{"compound": "LiSrIrH6", "space_group": "F-43m", "method": "DFT (r2SCAN)", "average partial charge on lithium by Bader partitioning [e]": 0.92, "average partial charge on strontium by Bader partitioning [e]": 1.53, "average partial charge on iridium by Bader partitioning [e]": -0.08, "average partial charge on hydrogen by Bader partitioning [e]": -0.39}